formula & system & method & remark & result \\
\hline
O interstitial near the m-HfO2(001)/a-SiO2 interface & 2.1 Å into the monoclinic HfO2 from interface 1, bonded to 1 O at charge +2, bonded to 1 Hf + 2 Si at charge -2 & HSE06 & one site in one model; the defect moves or rebonds away from this site & net spin moment (charge state -2) 0.00 μB; length of the O atom's shortest bond, to Si (charge state -2) 1.618 Å; intrinsic atomic orbital (IAO) charge of the O atom (charge state -2) -0.86 e \\
B-for-Si substitution at the (Si2O)≡Si• dangling-bond site near HfSiO4 on Si(001) & 0.7 Å into the Si from interface 1, the upper (001) face of Si against HfSiO4 & HSE06 & one site in one model & net spin moment (charge state +2) 0.00 μB; length of the B atom's shortest bond, to O (charge state +2) 1.342 Å; intrinsic atomic orbital (IAO) charge of the B atom (charge state +2) 0.33 e \\
As vacancy with 2 H atoms added near the interface between Al2O3 and cation-terminated In0.5Ga0.5As(001) & 2.0 Å into the In0.5Ga0.5As from interface 1, the upper cation-terminated (001) face of In0.5Ga0.5As against Al2O3 & HSE06 & one site in one model & net spin moment (charge state 0) 1 μB; largest Hirshfeld spin of one atom, on In (charge state 0) 0.41 μB \\
regular Si-Si bond with added H and F near the interface of SiO2 on Si(001) (model 3) & 1.6 Å into the Si from interface 1 & HSE06 & one site in one model; the defect moves or rebonds away from this site; its depth differs with its charge & net spin moment (charge state +1) 1 μB; largest Hirshfeld spin of one atom, on Si (charge state +1) 0.54 μB \\
Ga vacancy near the SiO2 interface on both polar faces of Al0.25Ga0.75N & 3.9 Å into the Al0.25Ga0.75N from interface 2, the N face, (000-1), of Al0.25Ga0.75N against SiO2, at a site bonded to 4 N & HSE06 & one site in one model & net spin moment (charge state -3) 0.00 μB; shortest distance across the vacancy, N-N (charge state -3) 3.45 Å \\
Ga on Si's site near the interface of amorphous SiO2 on amorphous InGaZnO4 & 1.8 Å into the amorphous SiO2 from interface 2, at a site bonded to 4 O & HSE06 & one site in one model & net spin moment (charge state +1) 0.00 μB; length of the Ga atom's shortest bond, to O (charge state +1) 1.737 Å; intrinsic atomic orbital (IAO) charge of the Ga atom (charge state +1) 1.24 e \\
C at an interstitial site near the interface between (1-100)-oriented 4H-SiC and its SiO2 overlayer & 6.2 Å into the 4H-SiC from interface 2, bonded to 1 C + 2 Si at charge +2, bonded to 4 Si at charge -2 & HSE06 & one site in one model & net spin moment (charge state +2) 0.00 μB; length of the C atom's shortest bond, to C (charge state +2) 1.256 Å; intrinsic atomic orbital (IAO) charge of the C atom (charge state +2) -0.28 e \\